First-principles data

Calculations on zinc-blende AlP [F-43m] with GFN1-xTB (tight binding) yield a volume of 21 Å³/atom.